Calculated properties

Q: What does harmonic transition-state theory on rev-vdW-DF2 give for the reaction O2* → 2 O* on Ru(0001) precovered with 5.9 CH3 per nm² (1.02 nm² cell) (remark: this method missed its lab check on clean surfaces' barriers)?
A: The base-10 logarithm of the per-site reverse rate constant in s⁻¹ at 300 °C and unit coverages is -15.4.

Task: estimate the harmonic transition-state theory on r2SCAN+rVV10//rev-vdW-DF2 result for the elementary step SiH3Cl* → SiH3* + Cl* on the Si termination of tetragonal WSi2(112) at 18.5 nm⁻² W precoverage (1.24 nm² cell) (remark: the same calculation in rev-vdW-DF2 missed its lab check on clean surfaces' barriers; an adsorbed state may be short-lived; the layer is metastable; no saddle, as the path falls straight to the products; may be too fast, as any rise to the separated fragments isn't counted; a reactant or product has no intact minimum).
Answer: base-10 logarithm of the per-site reverse rate constant in s⁻¹ at 300 °C and unit coverages -2.5

Task: estimate the harmonic transition-state theory on RPBE//rev-vdW-DF2 result for the reaction SiH2Cl2* → SiH2Cl* + Cl* on Si-terminated IrSi(011) (axes b < a < c) precovered with 2.5 CH2CHCH2 per nm² (1.57 nm² cell) (remark: DFT didn't follow the whole path).
Answer: base-10 logarithm of the per-site reverse rate constant in s⁻¹ at 300 °C and unit coverages -5.8 and log₁₀ of the reaction probability per gas-surface collision at 300 °C, without blocking by the layer -17.0

Q: What does harmonic transition-state theory on optB88-vdW//rev-vdW-DF2 give for the reaction MoCp(CO)(NO)* → MoCp(CO)* + NO* on Mo(111) (remark: the same calculation in rev-vdW-DF2 missed its lab check on barriers; an adsorbate's ring lies on the surface, and has nearly left its metal; the saddle has no imaginary mode on a rigid slab)?
A: The base-10 logarithm of the per-site reverse rate constant in s⁻¹ at 300 °C and unit coverages is 9.5.

Q: What does harmonic transition-state theory on rev-vdW-DF2 give for the reaction CH2CC* → CH2* + C2* on Si/Ti-terminated Ti5Si3(0001) (remark: this method missed its lab check on barriers; the program warned about an electronic state; an adsorbed atom has sunk below the surface)?
A: The base-10 logarithm of the per-site reverse rate constant in s⁻¹ at 300 °C and unit coverages is -12.5.

Q: What does harmonic transition-state theory on RPBE//rev-vdW-DF2 give for scission of surface-bound SiCl3N(CH3)2 into surface-bound N(CH3)2 and SiCl3 on the Co/Si termination of CoSi2(110) (remark: DFT didn't follow the whole path)?
A: The base-10 logarithm of the per-site reverse rate constant in s⁻¹ at 300 °C and unit coverages is -0.8 and the log10 of the fraction of gas-phase collisions with the surface that lead to reaction at 300 °C is -17.5.

Q: What does harmonic transition-state theory on RPBE//rev-vdW-DF2 give for AlH2(acac)* → AlH2* + acac* on the Al-terminated NiAl(100) surface (acac: acetylacetonate)?
A: The base-10 logarithm of the per-site reverse rate constant in s⁻¹ at 300 °C and unit coverages is 7.4 and the log10 of the fraction of gas-phase collisions with the surface that lead to reaction at 300 °C is 0.0.

Q: What does harmonic transition-state theory on r2SCAN+rVV10//rev-vdW-DF2 give for the reaction [CH3][N]1[SiH]2[N]([CH3])[C]12[CH3]* → [CH3][N]1[Si]2[N]([CH3])[C]12[CH3]* + H* on Co(0001) (remark: the same calculation in rev-vdW-DF2 missed its lab check on barriers; it probably has a faster way to split)?
A: The base-10 logarithm of the per-site reverse rate constant in s⁻¹ at 300 °C and unit coverages is 11.0 and the log10 of the fraction of gas-phase collisions with the surface that lead to reaction at 300 °C is 0.0.

Q: What does harmonic transition-state theory on optB88-vdW//rev-vdW-DF2 give for the reaction H2* → 2 H* on Al-terminated RuAl(100) precovered with 7.4 CH3 per nm² (1.07 nm² cell) (remark: the same calculation in rev-vdW-DF2 missed its lab check on clean surfaces' barriers)?
A: The base-10 logarithm of the per-site reverse rate constant in s⁻¹ at 300 °C and unit coverages is -1.0 and the log₁₀ of the reaction probability per gas-surface collision at 300 °C, without blocking by the layer is -10.7.

Task: estimate the harmonic transition-state theory on RPBE//rev-vdW-DF2 result for the reaction SiH4* → SiH3* + H* on Si-terminated tetragonal MoSi2(112) precovered with 1.8 C6H6 per nm² (1.65 nm² cell) (remark: an adsorbed state may be short-lived).
Answer: base-10 logarithm of the per-site reverse rate constant in s⁻¹ at 300 °C and unit coverages 3.4

Task: estimate the harmonic transition-state theory on r2SCAN+rVV10//rev-vdW-DF2 result for the reaction IrCp(CO)* → Ir(CO)* + (Cp)* on Ir(100) (remark: the same calculation in rev-vdW-DF2 missed its lab check on barriers).
Answer: base-10 logarithm of the per-site reverse rate constant in s⁻¹ at 300 °C and unit coverages 0.5

Q: What does harmonic transition-state theory on rev-vdW-DF2 give for the ligand-loss step (cyclo[CCHCHCHCH])Rh(COD)(ad) → cyclo[CCHCHCHCH](ad) + Rh(COD)(ad) on the (100) facet of Rh (cod: 1,5-cyclooctadiene) (remark: this method missed its lab check on barriers)?
A: The base-10 logarithm of the per-site reverse rate constant in s⁻¹ at 300 °C and unit coverages is 11.8.

Task: estimate the harmonic transition-state theory on rev-vdW-DF2 result for the dissociation of adsorbed Mo(NH)(PF3) into adsorbed MoN(PF3) and H on Mo/N-terminated β-Mo2N(001) (remark: this method missed its lab check on barriers; a ligand is bound by another atom than usual).
Answer: base-10 logarithm of the per-site reverse rate constant in s⁻¹ at 300 °C and unit coverages 2.3

Task: estimate the harmonic transition-state theory on r2SCAN+rVV10//rev-vdW-DF2 result for the reaction Hf(MeCp)2(NH2)* → Hf(MeCp)2(NH)* + H* on Hf/N-terminated HfN(100) (remark: the same calculation in rev-vdW-DF2 missed its lab check on barriers; an adsorbate's ring lies on the surface, and has nearly left its metal).
Answer: base-10 logarithm of the per-site reverse rate constant in s⁻¹ at 300 °C and unit coverages -7.9

Q: What does harmonic transition-state theory on optB88-vdW//rev-vdW-DF2 give for the elementary step W((CH3)3CN)(ads) → W(ads) + (CH3)3CN(ads) on the W(110) surface (remark: the same calculation in rev-vdW-DF2 missed its lab check on barriers)?
A: The base-10 logarithm of the per-site reverse rate constant in s⁻¹ at 300 °C and unit coverages is 4.1.

Task: estimate the harmonic transition-state theory on RPBE//rev-vdW-DF2 result for bond scission in SiF3N(CH3)2* to give N(CH3)2* and SiF3* on NiSi(010) with a mixed Ni–Si termination (axis convention b < a < c).
Answer: base-10 logarithm of the per-site reverse rate constant in s⁻¹ at 300 °C and unit coverages 2.4 and log10 of the fraction of gas-phase collisions with the surface that lead to reaction at 300 °C -14.6

Task: estimate the harmonic transition-state theory on RPBE//rev-vdW-DF2 result for Ta(CH3)2(NH2)Cl2* → Ta(CH3)2(NH)Cl2* + H* on the N-terminated ε-TaN(10-11) surface (remark: the barrier may be far too high, as the path may not begin at the reactant's lowest pose).
Answer: base-10 logarithm of the per-site reverse rate constant in s⁻¹ at 300 °C and unit coverages -4.5

Q: What does harmonic transition-state theory on r2SCAN+rVV10//rev-vdW-DF2 give for SiH3CH3* → SiH2CH3* + H* on CsCl-type RuSi(110), Ru/Si termination, 2.1 C(CH2)3 per nm² precoverage (0.97 nm² cell, tmm: trimethylenemethane) (remark: the same calculation in rev-vdW-DF2 missed its lab check on clean surfaces' barriers)?
A: The base-10 logarithm of the per-site reverse rate constant in s⁻¹ at 300 °C and unit coverages is 6.9 and the log₁₀ of the reaction probability per gas-surface collision at 300 °C, without blocking by the layer is 0.0.

Q: What does harmonic transition-state theory on rev-vdW-DF2 give for the surface reaction MoCl4* + SiI3* ⟶ MoCl3* + SiClI3* on the Si-terminated Mo5Si3(110) slab (remark: this method missed its lab check on barriers; close to its periodic image, so may depend on the cell's size; the barrier may be far too high, as the path may not begin at the reactant's lowest pose; the path may not begin at the reactant's pose; only an estimate, as no saddle converged; further bonds break past the saddle)?
A: The base-10 logarithm of the per-site reverse rate constant in s⁻¹ at 300 °C and unit coverages is -15.4.

Q: What does harmonic transition-state theory on rev-vdW-DF2 give for Si2H6* → 2 SiH3* on Si-terminated NbSi2(10-12) with 6.5 nm⁻² of preadsorbed Br (1.53 nm² cell) (remark: this method missed its lab check on clean surfaces' barriers; the surface itself rearranges; the layer rearranges into a higher form than its reference, and a lower one may exist; only an estimate, as no saddle converged)?
A: The base-10 logarithm of the per-site reverse rate constant in s⁻¹ at 300 °C and unit coverages is -3.4 and the log₁₀ of the reaction probability per gas-surface collision at 300 °C, without blocking by the layer is -15.9.

Task: estimate the harmonic transition-state theory on r2SCAN+rVV10//rev-vdW-DF2 result for the reaction (Cp)* → cyclo[CCHCHCHCH]* + H* on Si-terminated PtSi(011) (axes b < a < c) precovered with 15.8 Si per nm² (1.58 nm² cell) (remark: the same calculation in rev-vdW-DF2 missed its lab check on clean surfaces' barriers; the surface itself rearranges; the layer rearranges into a lower form than its reference; an adsorbed state may be short-lived; the search may have missed a lower arrangement of the layer).
Answer: base-10 logarithm of the per-site reverse rate constant in s⁻¹ at 300 °C and unit coverages -0.4

Task: estimate the harmonic transition-state theory on RPBE//rev-vdW-DF2 result for the reaction SiHCl3* → SiCl3* + H* on Sc/Si-terminated ScSi(010) (axes c < a < b) (remark: the path may rise further; it probably has a faster way to split; only an estimate, as no saddle converged; a reactant or product has no intact minimum; further bonds break past the saddle).
Answer: base-10 logarithm of the per-site reverse rate constant in s⁻¹ at 300 °C and unit coverages 11.7

Task: estimate the harmonic transition-state theory on optB88-vdW//rev-vdW-DF2 result for the reaction NH3* + F* → NH2* + HF* on Al-terminated Ni2Al3(10-11) (remark: the same calculation in rev-vdW-DF2 missed its lab check on barriers).
Answer: base-10 logarithm of the per-site reverse rate constant in s⁻¹ at 300 °C and unit coverages 9.8

Task: estimate the harmonic transition-state theory on optB88-vdW//rev-vdW-DF2 result for SiH2Cl2* → SiHCl2* + H* on Co/Si-terminated CoSi(100) with 0.6 iPr-dad per nm² (1.56 nm² cell, iPr-dad: 1,4-diisopropyl-1,4-diazabutadiene) (remark: the same calculation in rev-vdW-DF2 missed its lab check on clean surfaces' barriers).
Answer: base-10 logarithm of the per-site reverse rate constant in s⁻¹ at 300 °C and unit coverages 10.5 and log₁₀ of the reaction probability per gas-surface collision at 300 °C, without blocking by the layer 0.0

Task: estimate the harmonic transition-state theory on r2SCAN+rVV10//rev-vdW-DF2 result for the reaction ZrCp2Cl2* + Al(C2H5)2* → ZrCp2Cl* + Al(C2H5)2Cl* on Al-terminated D023-ZrAl3(110) (remark: the same calculation in rev-vdW-DF2 missed its lab check on barriers; only an estimate, as no saddle converged; a reactant or product has no intact minimum).
Answer: base-10 logarithm of the per-site reverse rate constant in s⁻¹ at 300 °C and unit coverages 3.5

Task: estimate the harmonic transition-state theory on rev-vdW-DF2 result for the reaction Si2H6* → 2 SiH3* on Ni-terminated δ-Ni2Si(100) (axes b < a < c) precovered with 5.7 CO per nm² (1.05 nm² cell) (remark: this method missed its lab check on clean surfaces' barriers; the layer rearranges into a higher form than its reference, and a lower one may exist).
Answer: base-10 logarithm of the per-site reverse rate constant in s⁻¹ at 300 °C and unit coverages 2.3 and log₁₀ of the reaction probability per gas-surface collision at 300 °C, without blocking by the layer 0.0

Q: What does harmonic transition-state theory on r2SCAN+rVV10//rev-vdW-DF2 give for SiH2Cl2* → SiHCl2* + H* on Si-terminated C54-TiSi2(111) with 5.9 I/nm² preadsorbed (1.36 nm² cell) (remark: the same calculation in rev-vdW-DF2 missed its lab check on clean surfaces' barriers; the surface itself rearranges; an adsorbed state may be short-lived; the layer has a lower arrangement that the search missed; counts from the reactant's rearranged layer; the top may be too high, as its layer is in a higher form than the reactant's)?
A: The base-10 logarithm of the per-site reverse rate constant in s⁻¹ at 300 °C and unit coverages is 5.9.

Task: estimate the harmonic transition-state theory on RPBE//rev-vdW-DF2 result for dissociation of adsorbed Mo(CH3NCH2) into adsorbed Mo and adsorbed CH3NCH2 on Si-terminated Mo3Si(110) precovered with 17.7 Si atoms/nm² (1.35 nm² cell) (remark: the surface itself rearranges; an adsorbed state may be short-lived; the barrier may be too high, as the path starts above the reactants' lowest state; the search may have missed a lower arrangement of the layer; only an estimate, as no saddle converged).
Answer: base-10 logarithm of the per-site reverse rate constant in s⁻¹ at 300 °C and unit coverages 0.4

Q: What does harmonic transition-state theory on RPBE//rev-vdW-DF2 give for loss of SiH3 from adsorbed Si3H8, giving SiH3SiH2* and SiH3*, on Si-terminated NiSi2(111) already carrying 5.2 CH2CHCH2 per nm² (1.15 nm² cell) (remark: the surface itself rearranges; the layer rearranges into a higher form than its reference, and a lower one may exist; the layer has a lower arrangement that the search missed; the search may have missed a lower arrangement of the layer; no saddle, and the path may rise further)?
A: The base-10 logarithm of the per-site reverse rate constant in s⁻¹ at 300 °C and unit coverages is 3.0.

Q: What does harmonic transition-state theory on r2SCAN+rVV10//rev-vdW-DF2 give for the reaction Pt(MeCp)* + O* → Pt(cyclo[C(CH2)CHCHCHCH])* + OH* on Pt(111) (remark: the same calculation in rev-vdW-DF2 missed its lab check on barriers; an adsorbate's ring lies on the surface, and has nearly left its metal; the barrier may be too low, as DFT didn't follow the whole path)?
A: The base-10 logarithm of the per-site reverse rate constant in s⁻¹ at 300 °C and unit coverages is 3.5.

Q: What does harmonic transition-state theory on RPBE//rev-vdW-DF2 give for the reaction AlH(CH3)2* → Al(CH3)2* + H* on Al-terminated γ-TiAl(110) precovered with 3.7 CH3CH(CH3)O per nm² (1.37 nm² cell) (remark: the layer rearranges into a higher form than its reference, and a lower one may exist; the search may have missed a lower arrangement of the layer; the barrier may be far too high, as the top wasn't joined to the reactant; no saddle, as the path falls straight to the products; further bonds break past the saddle)?
A: The base-10 logarithm of the per-site reverse rate constant in s⁻¹ at 300 °C and unit coverages is -0.6.

Task: estimate the harmonic transition-state theory on rev-vdW-DF2 result for Si3H8* → SiH3SiHSiH3* + H* on the Si-terminated TaSi2(10-12) surface with 3.9 N(CH3)2/nm² preadsorbed (1.53 nm² cell) (remark: this method missed its lab check on clean surfaces' barriers; the surface itself rearranges; the layer rearranges into a higher form than its reference, and a lower one may exist; an adsorbed state may be short-lived; the saddle has no imaginary mode on a rigid slab; the saddle is mainly another motion than the bond's breaking).
Answer: base-10 logarithm of the per-site reverse rate constant in s⁻¹ at 300 °C and unit coverages -0.3